a-In-Ga-O (cation ratio In:Ga = 1:2), O atom (neighbours Ga at 1.84 Å (which has 4 O), Ga at 1.84 Å (4 O), Ga at 1.89 Å (5 O)), defect-free, melt-quenched sample 3
functional: LAK ΔSCF on r2SCAN geometries
remark: not checked against measurements; a learned potential made the glass
core-electron binding energy shift ΔCEBE of O 1s from the O mean in the defect-free film: 1.14 eV

cubic Y2O3 (Ia-3), Si on Y's site next to interstitial H, charge +2, C1 symmetry, local vibrational mode: the 5th highest of 7
functional: DFT-r2SCAN
remark: its lab check passed, but had no case like this
²⁸Si→³⁰Si isotope shift of the harmonic frequency for the defect's Si atom: -11.1 cm-1

wurtzite AlN (P63mc), Ru on Al's site, charge +2, spin 1/2, about Cs symmetry, nucleus: N with 1 Ru at 1.86 Å and 3 Al at 1.96 to 2.01 Å, 1.86 Å from the atom with the most spin
functional: r2SCAN on HSE06 geometries
remark: in a test radical the isotropic part was over 25% off the all-electron value
isotropic part of the nitrogen-14 hyperfine tensor: 4.29 MHz
dipolar hyperfine coupling T of ¹⁴N (A∥ = A_iso + 2T): 5.70 MHz

adsorbate-free β-Si3N4(0001), O atom (bonded to H and C, and to Si of the surface; donating an H bond to O) of intact adsorbed hexafluoroacetylacetone (enol), surface coverage 0.67 nm⁻²
functional: r2SCAN ΔSCF on r2SCAN+rVV10 geometries
remark: its lab check passed, but had no case like this; the surface is metastable, as it has a lower form; at best metastable, as a reacted form is lower
O 1s BE (vs. E_vac of the adsorbate-free surface, one-point calibration to experiment): 540.05 eV

a-Ga-Zn-O (cation ratio Ga:Zn = 1:2), Zn atom (bonded to 4 O at 1.90 to 2.15 Å), defect-free, melt-quenched sample 7
functional: r2SCAN with semicore states
remark: such values missed their lab check; a learned potential made the glass
nuclear quadrupole coupling constant C_Q of ⁶⁷Zn: -24.4 MHz

a-In-Zn-O (cation ratio In:Zn = 1:3), random atom, free of defects
functional: LAK ΔSCF on r2SCAN geometries
remark: not checked against measurements; a learned potential made the glass
mean Zn 2p core-level binding-energy shift over the 10 sites bonded to 4 O (relative to the Zn mean in the defect-free film): -0.05 eV
mean Zn 2p core-level binding-energy shift over the 4 sites bonded to 5 O (relative to the Zn mean in the defect-free film): 0.04 eV

bare WC(0001), ending in W, ordered monolayer of the amine C10H6F17N (R-NH2 → RNH2*, R = 1H,1H,2H,2H-perfluorodecyl), 3.42 molecules per nm², 1 per cell
functional: r2SCAN+rVV10 on rev-vdW-DF2 geometries
remark: not checked against measurements
average reaction energy per adsorbate (uncoated surface and gas as reference, negative = favourable): -2.17 eV
substrate workfunction (WF) before SAM deposition: 5.16 eV

cleavage of the Sc–O bond by H2O2 (O–O bond retained) in water for the ScCl2(H2O)-OSc(OH)2(H2O) cluster model of Sc2O3, 3 extra explicit H2O, [etchant] = 1 M, incoming ligand coordinates to the metal first
functional: ωB97M-V/SMD//B3LYP-D4
remark: this method missed its lab check; includes the metal's uptake of water; the metal may hold too few waters; forms with a further bridge, which can be much lower, were left out
relative electronic energy of the product complex (separated reactants set to zero): -154.6 kJ mol⁻¹

CdI2-type HfS2, Bi-for-Hf substitution (Bi_{Hf}), chemical potentials referenced to the elemental phases
functional: r2SCAN+rVV10 with HSE06 band edges
remark: not checked against measurements
formation energy with the Fermi level at midgap: 4.88 eV
defect charge state q (EF at midgap): -1 e

a-ZnSnO3, reaction Zn-O + H2O → Zn-OH + H-O of one molecule with one Zn-O bond, at one 2 Å bond picked for a low transition state, with the attacked Zn bonded to 4 O, and the leaving O to 2 Zn and 1 Sn at angles of 97° and 125° to the bond, at the transition state
functional: r2SCAN+rVV10
remark: a learned potential made the glass; other bonds change too
atoms-in-molecules (AIM) charge on the Zn undergoing attack: 1.33 e
q_Bader(leaving O): -1.31 e
Bader charge on the O atom of the molecule: -1.33 e
atoms-in-molecules (AIM) net charge of the transferred hydrogen: 0.64 e

a-Zn2SiO4, reaction Si-O + HCl → Si-Cl + H-O of one molecule with one Si-O bond, at one 1.61 Å bond between the attacked Si (bonded to 4 O) and the leaving O (bonded to 1 Si and 2 Zn, at 100° and 163° to the bond), selected for its low transition state
functional: r2SCAN+rVV10
remark: a learned potential made the glass; the molecule splits at another bond first
theoretical band gap Eg of the simulation cell (Γ point, product): 2.67 eV

tetragonal (P42/nmc) Hf0.5Zr0.5O2 with S on 1.56% of the anion sites, stress-free, one quasi-random Hf16Zr16O63S cell
functional: r2SCAN+rVV10
mass density: 8.173 g cm⁻³
ω_eff of the polar phonons: 162 cm-1

single Sc atom on S-deficient freestanding monolayer 1T-HfS2, one S atom removed from the top surface
functional: RPBE on r2SCAN+rVV10 geometries
remark: the same calculation in r2SCAN+rVV10 missed its lab check; a site away from the opening is lower
binding energy at the most stable site, relative to the free atom (positive = bound): 3.70 eV
energy of the most strongly bound site measured from the adatom state on the pristine sheet: 0.11 eV

amorphous In-Zn oxide (In:Zn = 1:2), O atom (of a hydroxyl; neighbours Zn at 1.92 Å (which has 4 O), Zn at 2.02 Å (4 O), In at 2.34 Å (6 O); H at 1.031 Å; 1.03 Å from the defect) at interstitial H (charge +1; as a hydroxyl; nearest metals Zn at 2.3 Å, Zn at 2.4 Å, Zn at 2.5 Å, In at 2.6 Å and Zn at 2.7 Å)
functional: HSE06 ΔSCF on r2SCAN geometries
remark: a learned potential made the glass; includes a lasting rearrangement of the glass; without the cell's charged background, about 0.2 eV higher per unit of positive charge
core-electron binding energy shift ΔCEBE of O 1s from the O mean in the defect-free film: 1.42 eV

rutile SnO2, Os-for-Sn substitution (Os_{Sn}), N↑ − N↓ equivalent to 3 μB at q = +1 and 2 μB at q = 0
functional: DD-r2SCAN
remark: such values missed their lab check
photon energy of vertical emission on electron capture at charge +1, if radiative: 0.56 eV
vertical defect-to-conduction-band transition energy, initial charge 0: 2.03 eV
vertical emission energy for radiative hole capture at charge state 0: 1.96 eV
vertical optical transition energy for hole ionization at q = +1: 3.43 eV

bare Cu(111), C atom (bonded to 3 H and C; one of 3 alike) of intact adsorbed (3-aminopropyl)triethoxysilane, coverage 0.67 per nm²
functional: r2SCAN+rVV10
min. C-H bond distance: 1.09 Å
largest bonded C–H distance: 1.10 Å
bond distance R(C–C): 1.51 Å
height z (z = 0 at the top heavy atom of the adsorbate-free surface): 3.5 Å

monoclinic ZrO2, La-Al pair (La_{Zr}–Al_{Zr}), charge -1, spin 1/2, about C1 symmetry, nucleus: Zr with 7 O at 2.03 to 2.36 Å, 2.15 Å from the atom with the most spin
functional: DFT-HSE06
remark: this charge is never the stable one
⁹¹Zr nuclear quadrupole coupling constant (NQCC): -39.4 MHz
asymmetry of the EFG tensor: 0.53
spin-up minus spin-down electron count in the atom's Voronoi cell: -0.019 electrons
integrated s spin density inside the atomic PAW sphere: -0.003 electrons
site-projected net spin of p character (PAW sphere): -0.001 electrons
d-orbital spin population in the atom's PAW sphere: -0.015 electrons

hydroxylated wurtzite ZnO(0001), with 5.6 bridging OH per nm², O atom (bonded to C, and to 2 Zn of the surface) of intact adsorbed hexafluoroacetylacetone (enol), coverage 0.92 per nm²
functional: r2SCAN ΔSCF on r2SCAN+rVV10 geometries
remark: its lab check passed, but had no case like this; the slab has an unscreened polarization field; the slab's own field lowers the top's lines by roughly 0.2 eV against the substrate's; a bond of the surface opens
O 1s BE (vs. E_vac of the adsorbate-free surface, one-point calibration to experiment): 534.52 eV
ΔBE(O 1s) vs. the substrate peak: 1.25 eV
O 1s XPS shift due to initial-state effects, measured from the substrate's own peak: 0.49 eV

Ru(0001) surface with a (2×2) overlayer of O in hcp hollows at 0.25 ML coverage, band of the antisymmetric Ti-O stretch of O bonded to three Ru and Ti (mixed with the Ru-O stretch of O bonded to three Ru and Ti; symmetric Ti-N stretch of N bonded to two C and Ti; one mode per cell) at the reacting site after the step Ti(NMe2)4 → Ti(NMe2)3* + NMe2*, cell area 1.0 nm²
functional: DFT-PBEsol
remark: such values missed their lab check in r2SCAN+rVV10; the product may have lower forms
wave number (harmonic): 567 cm-1

amorphous InGaZnO4 with 6.9 OH per nm², loss peak (mostly the O-H stretch of hydrogen-bonded OH bonded to two Zn) in the infrared difference spectrum (after less before, reacting groups only, field normal to the surface, 20 cm-1 line width) of the step O-AlCl2* + H2O → O-AlCl(OH)* + HCl (earlier: AlCl3 monomer binds at O-H and loses Cl as HCl), 1.2 nm² cell
functional: r2SCAN+rVV10
remark: not checked against measurements; one small patch, and a learned potential made the glass; noisy force constants; the product may have lower forms
equivalent single-line IR intensity of the bleach (peak-height basis, per cell): 22 km/mol

CHOH adsorbed on Rh(111) precovered with 1.3 hfac per nm², 1.57 nm² cell, hfac: hexafluoroacetylacetonate
functional: optB88-vdW//rev-vdW-DF2
remark: the same calculation in rev-vdW-DF2 missed its lab check on clean surfaces; the clean surface's cell may differ in width
shift in adsorption energy vs. the clean surface (positive if weaker): -0.24 eV

interstitial-type F defect near the boundary of non-crystalline Al2O3 on non-crystalline InGaZnO4, on the amorphous InGaZnO4 side of interface 2 at 6.3 Å, 2 In neighbours in the +1 state and 2 In + 1 Zn in the -1 state
functional: TASK
remark: one site in one model; includes a wider rearrangement of the stack; involves a charge at which the stack's own anions bond to each other; the defect moves or rebonds away from this site; not converged with the cell's size; its depth differs with its charge; the same calculation in HSE06 missed its lab check
defect level (+1/-1) above EV of a-InGaZnO4: 0.24 eV

amorphous In-Zn oxide (In:Zn = 5:1), O atom (bonded to 4 In; 3.80 Å from the defect) at an O vacancy with one H 4.1 Å away (charge +1; as H on metal; the missing O was bonded to 4 In; the metals nearest to the vacant site are In at 2.2 Å, In at 2.3 Å, In at 2.5 Å, In at 2.7 Å and Zn at 2.9 Å)
functional: DFT-r2SCAN
remark: not checked against measurements; a learned potential made the glass; without the cell's charged background, about 0.2 eV higher per unit of positive charge; with the core hole its sign may differ
initial-state O 1s core-level shift (CLS) from the mean O binding energy in the defect-free film: 0.17 eV
O 1s binding energy shift in the initial-state approximation, relative to the same atom without the defect: -0.03 eV

gaseous CHFBrI, name: bromofluoroiodomethane
functional: G0W0@ωB97X-D3(BJ)//ωB97X-D3(BJ)
binding energy of occupied level 7, counted from the highest, with levels of like energy grouped: 17.1 eV
binding energy of occupied level 8, counted from the highest, with levels of like energy grouped: 18.6 eV

the reaction HCl* → Cl* + H* on Si-terminated MnP-type RhSi(011) (axes b < a < c) precovered with 8.8 Cl per nm², 1.58 nm² cell
functional: rev-vdW-DF2
remark: this method missed its lab check on clean surfaces' barriers; the saddle has no imaginary mode on a rigid slab; it binds differently on the clean surface
transition-state destabilization relative to the clean surface, both energies referenced to the gas (positive = less stable): 0.48 eV

a-TiSi2O6, reaction Si-O + NH3 → Si-NH2 + H-O of one molecule with one Si-O bond, for one representative 1.63 Å Si–O bond, attacked Si coordinated by 4 O, leaving O by 2 Si, Si–O–Si angle 126°
functional: r2SCAN on r2SCAN+rVV10 geometries
remark: barely checked against measurements; a learned potential made the glass; other bonds change too; probably about 0.2 eV too low, to judge by coupled cluster on molecules; the search is unsure in glasses with a metal; includes the molecule's move from another atom, where it may react more easily
energy barrier relative to the most stable pre-reaction complex at the bond: 2.37 eV

BN (P63/mmc), layered hexagonal structure, in tension along [2-1-10], other stresses relaxed
functional: r2SCAN+rVV10
remark: past the first instability in r2SCAN+rVV10
gap between the layers (at 25% tensile strain): 3.110 Å
gap between the layers (at 27.5% tensile strain): 3.071 Å
gap between the layers (at 30% tensile strain): 3.035 Å
gap between the layers (at 32.5% tensile strain): 2.981 Å
gap between the layers (at 35% tensile strain): 2.915 Å
gap between the layers (at 37.5% tensile strain): 2.845 Å

Ni2Si (Pnma), V on Si's site
functional: DFT-r2SCAN
V Bader charge: 1.13 e
μ(V): 0 μB
relaxation volume: 2.0 Å³
shortest V-Ni interatomic distance: 2.34 Å
shortest V-Si interatomic distance: 2.93 Å

bare β-Ga2O3(010), reaction Ga* + 3 iPrOH(g) → Ga vacancy holding 3 H + Ga(OiPr)3(g) at a top Ga atom (originally bonded to 3 O), 1.37 nm² cell
functional: ωB97M-V//r2SCAN+rVV10
remark: r2SCAN+rVV10 missed its lab check on which materials etch; the surface is metastable, as it has a lower form
overall reaction energy, normalized per atom removed: -2.05 eV

single Zn adatom on α-quartz SiO2(0001) with 9.7 geminal silanols per nm²
functional: r2SCAN+rVV10
remark: this method missed its lab check on metal adatoms
adsorption energy from the free atom, in one structure with a surface group's bond to H opened: -1.012 eV

amorphous In-Ga-Zn oxide (In:Ga:Zn = 1:3:6), Zn atom (bonded to 4 O; 3.68 Å from the defect) at an O vacancy (charge 0; the missing O was bonded to 2 Ga and 1 Zn; nearest metals Ga at 1.0 Å, Ga at 2.0 Å, Zn at 2.4 Å, Zn at 3.1 Å and Zn at 3.6 Å)
functional: DFT-r2SCAN
remark: not checked against measurements; a learned potential made the glass; with the core hole its sign may differ
initial-state Zn 1s core-level shift (CLS) from the mean Zn binding energy in the defect-free film: 0.46 eV
Zn 1s binding energy shift in the initial-state approximation, relative to the same atom without the defect: -0.23 eV

short-circuited RhAl/KNbO3/RhAl (001) heterostructure with Rh-terminated RhAl and with KNbO3 in the tetragonal P4mm phase, 16 cation planes thick, ending in NbO2 below and KO above, CsCl-type RhAl strained to fit the film, abrupt single-domain model, polarized toward the top interface, reached by spontaneous reversal from the opposite polarity
functional: RPBE on r2SCAN+rVV10 geometries
remark: not checked against measurements; the electrode is strained by up to 5.6%; sensitive to the k-mesh; carriers spilled into the film in r2SCAN+rVV10, so barriers and fields reflect a pinned band edge, not the interface
through-thickness electric field in the film (positive along P, negative against it): -0.5 MV/cm